DFT results

WMoSeTe3 (space group No. 31) by DFT-LDA (remark: doubtful: it includes the strain energy of another functional's geometry) -> ΔHf -0.3 eV atom⁻¹
Rb2K2HgP2 (space group No. 166), S_P center, substitution level 1/8 by mTASK (remark: doubtful) -> total spin magnetic moment of the cell 1 μB
Tl2CuAsO4 (space group No. 4), V_Tl^0 center (4-fold site), 32-atom cell, μi = μi(pure element) by DFT-LDA (remark: doubtful: it includes the strain energy of another functional's geometry) -> defect formation enthalpy ΔHf 2.1 eV
VO2 (100) surface (space group No. 2), 9.2 Å thick by HSEsol (remark: doubtful: this k-mesh is coarse for a metal) -> E_vac − E_CBM 6.2 eV
ordered Ge0.875Si0.125 (space group No. 6), Si_Ge^0 center (site 6 of 7), 32-atom host supercell by hybrid DFT (HSE06) -> theoretical maximum gap around the Fermi energy 0.575 eV, theoretical gap between the highest occupied and lowest unoccupied levels 0.575 eV
Ti2IrRhCo2Al2 (space group No. 115), Fe_Co center (site 1 of 2), substitution level 1/8 by DFT (r2SCAN) -> electronic DOS in a window of about ±0.4 eV centered on the Fermi energy 0.303 states/eV per atom, spin polarisation near the Fermi level 91.28 %, total spin magnetic moment of the cell 7 μB, maximum local spin moment 1.264 μB
SrNiCuSi (space group P-6m2), (11-20) surface, 8.1 Å film by HISS -> theoretical bandgap energy 0.0 eV
Ba2ZnBi2 (space group No. 72) by r²SCAN+D3(BJ) -> theoretical direct band gap 0.616 eV
NaLiTe (100) surface (space group No. 62), 11.4 Å thick by vdW-DF2 -> IP 5.4 eV
MnSnNi6 (space group Fm-3m) by PET-OMat-S (machine-learned potential) -> S-wave velocity of the polycrystalline material 2.903 km/s, Debye temperature ΘD from the average sound velocity 420.2 K
CrCoAl5 (space group No. 123), Cr_Co^0 center, 28-atom host supercell by DFT (PBEsol) -> electronic DOS in a window of about ±0.4 eV centered on the Fermi energy 0.522 states/eV per atom, spin polarisation near the Fermi level 4.78 %, total spin magnetic moment of the cell 10.78 μB, maximum local spin moment 2.629 μB
Sc3HfSn2C2 (11-20) surface (space group No. 156), 6.7 Å thick by optB88-vdW (remark: doubtful: it includes the strain energy of another functional's geometry) -> surface energy σ 1.9 J/m²
Mg5Sb (100) surface (space group No. 65), 4.4 Å thick by hybrid DFT (HSE06) -> electronic DOS in a window of about ±0.2 eV centered on the Fermi energy 0.434 states/eV per atom
CaNiSb2 (space group No. 129), Sb_Ni^0 center, 32-atom cell, μi = μi(pure element) by DFT (r2SCAN) -> defect formation enthalpy ΔHf 1.9 eV
UCuBi2 (space group P4/nmm), (100) surface, 4.5 Å film by DFT (r2SCAN) (remark: not the ground state) -> electronic DOS in a window of about ±0.2 eV centered on the Fermi energy 0.388 states/eV per atom, spin polarisation near the Fermi level 62.38 %, maximum local spin moment 2.748 μB
SrFe2NAs (space group Cmcm), Ni substituting for As, 1 in 6 by DFT (r2SCAN) -> unit-cell edge length a 3.857 Å, b-axis lattice constant 11.16 Å, c 7.265 Å, mean distance between the dopant and its 6 nearest neighbours 2.431 Å, atomic volume change ΔΩ/Ω0 10.76 %
Ti5VGa6 (001) surface (space group No. 71), 5.8 Å thick by BEEF-vdW -> work function Φ 4.2 eV
Sc4MgZnGa2 (space group No. 123) by PET-OMat-S (machine-learned potential) -> mixing enthalpy with respect to Fm-3m Sc2ZnGa and Fm-3m Sc2MgGa -1.039 meV/atom
1T-Li2NiO2 (0001) surface, 4.9 Å thick by HSE12s -> E_vac − E_CBM 0.9 eV
Sn2PtSe6 (space group R-3) by HSEsol -> electron band mass 0.73 m_e
tetragonal Pt2Si, Cd_Si center, substitution level 1/8 by r²SCAN-L (remark: doubtful: it includes the strain energy of another functional's geometry) -> substitution energy 2.0 eV
ThPt4Ge12 (space group No. 204) by DFT (r2SCAN) -> unit-cell edge length a 8.627 Å; vs measured: a = 8.592 Å (filled skutterudite)
CsNaHgF6 (space group No. 149), O_i^0 center, 27-atom cell, μi = μi(pure element) by hybrid DFT (HSE06) (remark: doubtful: it includes the strain energy of another functional's geometry) -> defect formation enthalpy ΔHf -0.3 eV
ThCd2 (space group P6/mmm), (11-20) surface, 12.5 Å film by HISS -> theoretical bandgap energy 0.0 eV